amorphous SiO2 with 4.1 OH per nm², trichloro(cyclopentadienyl)hafnium adsorbed on a full inhibitor layer of acetic acid (bound by AcOH + OH* → C2H3O2* + H2O; 3.4 per nm²), less one molecule per cell,, 1.45 nm² cell
functional: transition-state theory on optB88-vdW//r2SCAN+rVV10
remark: not checked against measurements; one patch of a glass that a learned potential made; the slab has a lower form; with estimated vibrations
Arrhenius activation energy of molecular desorption (250 °C): 0.97 eV
log10 of the rate constant of molecular desorption in s⁻¹ (150 °C): 6.2
log10 of the rate constant of molecular desorption in s⁻¹ (250 °C): 8.4
log10 of the rate constant of molecular desorption in s⁻¹ (350 °C): 9.9

bare Mo(110) slab, MoO2Cl2 adsorbed on a full inhibitor layer of trimethylamine (bound by NMe3 → C3H8N* + ½ H2; 3.3 per nm²), 1.54 nm² of surface per supercell
functional: transition-state theory on optB88-vdW//r2SCAN+rVV10
remark: not checked against measurements; with estimated vibrations
Arrhenius activation energy of molecular desorption (400 °C): 4.24 eV
log10 of the rate constant of molecular desorption in s⁻¹ (250 °C): -22.7
log10 of the rate constant of molecular desorption in s⁻¹ (400 °C): -13.5
log10 of the rate constant of molecular desorption in s⁻¹ (550 °C): -7.8

amorphous HfO₂ surface bearing 6.7 OH groups per nm², tetrakis(dimethylamido)hafnium adsorbed on a full inhibitor layer of hexamethyldisilazane (bound by SiMe3(NHSiMe3) + H* → SiC3H9* + SiC3H11N; 2.5 per nm²), 1.19 nm² of surface per supercell
functional: transition-state theory on ωB97M-V//r2SCAN+rVV10
remark: not checked against measurements; one patch of a glass that a learned potential made; with estimated vibrations
Arrhenius activation energy of molecular desorption (250 °C): 0.80 eV
log10 of the rate constant of molecular desorption in s⁻¹ (150 °C): 9.5
log10 of the rate constant of molecular desorption in s⁻¹ (250 °C): 11.3
log10 of the rate constant of molecular desorption in s⁻¹ (350 °C): 12.6

bare Cu(111) slab, (diethylamino)trimethylsilane adsorbed, 0.88 nm² of surface per supercell
functional: transition-state theory on optB88-vdW//r2SCAN+rVV10
remark: not checked against measurements
Arrhenius activation energy of molecular desorption (250 °C): 0.81 eV
log10 of the rate constant of molecular desorption in s⁻¹ (150 °C): 7.8
log10 of the rate constant of molecular desorption in s⁻¹ (250 °C): 9.7
log10 of the rate constant of molecular desorption in s⁻¹ (350 °C): 11.0
log10 of the rate constant of molecular desorption in s⁻¹ (450 °C): 11.8

amorphous Si₃N₄, surface groups: 4.3 NH₂/nm² + 4.3 NH/nm², SiH4 adsorbed, 1.16 nm² of surface per supercell
functional: transition-state theory on ωB97M-V//r2SCAN+rVV10
remark: not checked against measurements; one patch of a glass that a learned potential made; the slab has a lower form
Arrhenius activation energy of molecular desorption (250 °C): 0.31 eV
log10 of the rate constant of molecular desorption in s⁻¹ (150 °C): 11.0
log10 of the rate constant of molecular desorption in s⁻¹ (250 °C): 11.7
log10 of the rate constant of molecular desorption in s⁻¹ (350 °C): 12.2
log10 of the rate constant of molecular desorption in s⁻¹ (450 °C): 12.5

amorphous WO3 with 4.1 OH per nm² (a model of tungsten's native oxide), tetrakis(dimethylamido)hafnium adsorbed, 1.46 nm² cell
functional: transition-state theory on r2SCAN+rVV10
remark: not checked against measurements; one patch of a glass that a learned potential made
Arrhenius activation energy of molecular desorption (250 °C): 1.80 eV
log10 of the prefactor of molecular desorption in s⁻¹ (250 °C): 21.7
log10 of the rate constant of molecular desorption in s⁻¹ (150 °C): 0.3
log10 of the rate constant of molecular desorption in s⁻¹ (250 °C): 4.4
log10 of the rate constant of molecular desorption in s⁻¹ (350 °C): 7.1
log10 of the rate constant of molecular desorption in s⁻¹ (450 °C): 9.1

bare W(110) slab, WCl5 adsorbed on a full inhibitor layer of (dimethylamino)trimethylsilane (bound by SiMe3(NMe2) → SiC5H14N* + ½ H2; 2.0 per nm²), 1.48 nm² of surface per supercell
functional: transition-state theory on optB88-vdW//r2SCAN+rVV10
remark: not checked against measurements; the inhibitors move aside, over an unknown barrier; with estimated vibrations
Arrhenius activation energy of molecular desorption (400 °C): 4.58 eV
log10 of the rate constant of molecular desorption in s⁻¹ (250 °C): -26.6
log10 of the rate constant of molecular desorption in s⁻¹ (400 °C): -16.7
log10 of the rate constant of molecular desorption in s⁻¹ (550 °C): -10.5

wz-CoO(0001) with 5.7 bridging OH nm⁻², as a model of the native oxide on cobalt, tetrakis(ethylmethylamido)hafnium adsorbed, 1.40 nm² of surface per supercell
functional: transition-state theory on HSE06-D3(BJ)//r2SCAN+rVV10
remark: not checked against measurements; includes a rearrangement of the surface
Arrhenius activation energy of molecular desorption (250 °C): 2.14 eV
log10 of the rate constant of molecular desorption in s⁻¹ (150 °C): -1.6
log10 of the rate constant of molecular desorption in s⁻¹ (250 °C): 3.3
log10 of the rate constant of molecular desorption in s⁻¹ (350 °C): 6.6
log10 of the rate constant of molecular desorption in s⁻¹ (450 °C): 9.0

amorphous TiO₂ surface bearing 4.1 OH groups per nm², HfCl4 adsorbed on a full inhibitor layer of pyridine (bound by pyridine + H* → C5H6N*; 1.4 per nm²), less one molecule per cell,, 1.46 nm² of surface per supercell
functional: transition-state theory on HSE06-D3(BJ)//r2SCAN+rVV10
remark: not checked against measurements; one patch of a glass that a learned potential made; with estimated vibrations
Arrhenius activation energy of molecular desorption (250 °C): 2.66 eV
log10 of the rate constant of molecular desorption in s⁻¹ (150 °C): -13.6
log10 of the rate constant of molecular desorption in s⁻¹ (250 °C): -7.5
log10 of the rate constant of molecular desorption in s⁻¹ (350 °C): -3.4

AlN(0001) fully covered by NH₂ and NH₃ in a 3:1 ratio, one per top Al site, methoxo(methyl)bis(methylcyclopentadienyl)hafnium adsorbed, 1.00 nm² of surface per supercell
functional: transition-state theory on optB88-vdW//r2SCAN+rVV10
remark: not checked against measurements; the polar slab has an unscreened field
Arrhenius activation energy of molecular desorption (250 °C): 0.94 eV
log10 of the rate constant of molecular desorption in s⁻¹ (150 °C): 6.9
log10 of the rate constant of molecular desorption in s⁻¹ (250 °C): 9.1
log10 of the rate constant of molecular desorption in s⁻¹ (350 °C): 10.5
log10 of the rate constant of molecular desorption in s⁻¹ (450 °C): 11.5

amorphous InGaZnO₄ surface bearing 6.9 OH groups per nm², MoO2Cl2 adsorbed, 1.16 nm² of surface per supercell
functional: transition-state theory on rev-vdW-DF2//r2SCAN+rVV10
remark: not checked against measurements; one patch of a glass that a learned potential made; the adsorbed molecule has a nearly broken bond; the slab has a lower form
Arrhenius activation energy of molecular desorption (250 °C): 1.50 eV
log10 of the rate constant of molecular desorption in s⁻¹ (150 °C): 1.4
log10 of the rate constant of molecular desorption in s⁻¹ (250 °C): 4.8
log10 of the rate constant of molecular desorption in s⁻¹ (350 °C): 7.1
log10 of the rate constant of molecular desorption in s⁻¹ (450 °C): 8.8

amorphous Ta₂O₅ surface bearing 4.7 OH groups per nm², HfCl4 adsorbed on a full inhibitor layer of butylphosphonic acid (bound by BuPO3H2 + OH* → PC4H10O3* + H2O; 4.7 per nm²), less one molecule per cell,, 1.27 nm² of surface per supercell
functional: transition-state theory on optB88-vdW//r2SCAN+rVV10
remark: not checked against measurements; one patch of a glass that a learned potential made; the reference layer relaxed to a lower form; the slab has a lower form; with estimated vibrations
Arrhenius activation energy of molecular desorption (250 °C): 1.65 eV
log10 of the rate constant of molecular desorption in s⁻¹ (150 °C): -2.2
log10 of the rate constant of molecular desorption in s⁻¹ (250 °C): 1.6
log10 of the rate constant of molecular desorption in s⁻¹ (350 °C): 4.1

bare amorphous Al₂O₃ surface, HfCl4 adsorbed, 1.11 nm² of surface per supercell
functional: transition-state theory on rev-vdW-DF2//r2SCAN+rVV10
remark: this method missed its lab check on desorption; one patch of a glass that a learned potential made
Arrhenius activation energy of molecular desorption (250 °C): 2.62 eV
log10 of the rate constant of molecular desorption in s⁻¹ (150 °C): -13.5
log10 of the rate constant of molecular desorption in s⁻¹ (250 °C): -7.5
log10 of the rate constant of molecular desorption in s⁻¹ (350 °C): -3.5
log10 of the rate constant of molecular desorption in s⁻¹ (450 °C): -0.6

hydroxylated monoclinic ZrO2(-111), with 4.5 bridging OH per nm², tricarbonyl(trimethylenemethane)ruthenium adsorbed on a full inhibitor layer of (dimethylamino)trimethylsilane (bound by SiMe3(NMe2) + H* → SiC3H9* + C2H7N; 3.0 per nm²), less one molecule per cell,, 1.33 nm² cell
functional: transition-state theory on HSE06-D3(BJ)//r2SCAN+rVV10
remark: not checked against measurements; with estimated vibrations
Arrhenius activation energy of molecular desorption (250 °C): 0.85 eV
log10 of the rate constant of molecular desorption in s⁻¹ (150 °C): 7.3
log10 of the rate constant of molecular desorption in s⁻¹ (250 °C): 9.3
log10 of the rate constant of molecular desorption in s⁻¹ (350 °C): 10.6

clean (100)-oriented TiN surface, bis(ethylcyclopentadienyl)ruthenium adsorbed on a full inhibitor layer of trichloro(propyl)silane (bound by Si(nPr)Cl3 → SiC3H7Cl2* + Cl*; 1.7 per nm²), less one molecule per cell,, 1.78 nm² of surface per supercell
functional: transition-state theory on optB88-vdW//r2SCAN+rVV10
remark: not checked against measurements; with estimated vibrations
Arrhenius activation energy of molecular desorption (250 °C): 1.67 eV
log10 of the rate constant of molecular desorption in s⁻¹ (150 °C): -1.6
log10 of the rate constant of molecular desorption in s⁻¹ (250 °C): 2.2
log10 of the rate constant of molecular desorption in s⁻¹ (350 °C): 4.7

a-MoO₃ surface (4.1 OH nm⁻²) representing the native oxide of molybdenum, dichlorobis(cyclopentadienyl)hafnium adsorbed, 1.46 nm² of surface per supercell
functional: transition-state theory on HSE06-D3(BJ)//r2SCAN+rVV10
remark: not checked against measurements; one patch of a glass that a learned potential made
Arrhenius activation energy of molecular desorption (250 °C): 0.65 eV
log10 of the rate constant of molecular desorption in s⁻¹ (150 °C): 10.6
log10 of the rate constant of molecular desorption in s⁻¹ (250 °C): 12.1

bare Pt(111) slab, trimethoxy(propyl)silane adsorbed, 1.07 nm² of surface per supercell
functional: transition-state theory on rev-vdW-DF2//r2SCAN+rVV10
remark: this method missed its lab check on desorption; its electronic state is in doubt
Arrhenius activation energy of molecular desorption (250 °C): 1.01 eV
log10 of the rate constant of molecular desorption in s⁻¹ (150 °C): 7.6
log10 of the rate constant of molecular desorption in s⁻¹ (250 °C): 9.9
log10 of the rate constant of molecular desorption in s⁻¹ (350 °C): 11.5
log10 of the rate constant of molecular desorption in s⁻¹ (450 °C): 12.6

Cu₂O(100) with 5.6 bridging OH/nm² (model of native copper oxide), bis(ethylcyclopentadienyl)ruthenium adsorbed on a full inhibitor layer of ethanol (bound by EtOH + OH* → C2H5O* + H2O; 5.6 per nm²), less one molecule per cell,, 1.43 nm² of surface per supercell
functional: transition-state theory on r2SCAN+rVV10
remark: not checked against measurements; with estimated vibrations
Arrhenius activation energy of molecular desorption (250 °C): 0.65 eV
log10 of the prefactor of molecular desorption in s⁻¹ (250 °C): 18.2
log10 of the rate constant of molecular desorption in s⁻¹ (150 °C): 10.5
log10 of the rate constant of molecular desorption in s⁻¹ (250 °C): 12.0
log10 of the rate constant of molecular desorption in s⁻¹ (350 °C): 13.0

bare Co(0001) slab, tetrakis(dimethylamido)hafnium adsorbed on a full inhibitor layer of (dimethylamino)trimethylsilane (bound by SiMe3(NMe2) → SiC5H14N* + ½ H2; 2.0 per nm²), less one molecule per cell,, 1.47 nm² of surface per supercell
functional: transition-state theory on optB88-vdW//r2SCAN+rVV10
remark: not checked against measurements; with estimated vibrations
Arrhenius activation energy of molecular desorption (250 °C): 1.26 eV
log10 of the rate constant of molecular desorption in s⁻¹ (150 °C): 4.1
log10 of the rate constant of molecular desorption in s⁻¹ (250 °C): 7.0
log10 of the rate constant of molecular desorption in s⁻¹ (350 °C): 8.9